Simulation summary

PBE predicts that FeHf(BO3)2 (space group R-3) has a magnetic moment of 0.4 μB per atom.

r2SCAN+rVV10 predicts that Hf2CBr2 (space group R-3m) has a magnetic moment of 0.0 μB per atom.

r2SCAN gives NaBiMgIrO6 (space group P21) a magnetic moment of 0.0 μB per atom.

r2SCAN+rVV10 predicts that Bi2IBr (space group C2/m) has a magnetic moment of 0.0 μB per atom.

r2SCAN predicts that Zr3Pt3Sb4 (space group I-43d) has a magnetic moment of 0.0 μB per atom.

r2SCAN gives SrCrTeF (space group P4/nmm) a magnetic moment of 0.0 μB per atom.

r2SCAN gives CoCdH3 (space group Pm-3m) a magnetic moment of 0.0 μB per atom.

PBE predicts that IrAl3 (space group Pm-3n) has a magnetic moment of 0.0 μB per atom.

r2SCAN predicts that Cs6PtBi (space group Fm-3m) has a magnetic moment of 0.0 μB per atom.

r2SCAN+D4 predicts that (C4N2Cl4)(Cl2) (space group P-1) has a magnetic moment of 0.0 μB per atom.

r2SCAN+rVV10 predicts that Gd(NH2)3 (space group R-3c) has a magnetic moment of 0.0 μB per atom.

r2SCAN+rVV10 predicts that K2Pt (space group P63/mmc) has a magnetic moment of 0.0 μB per atom.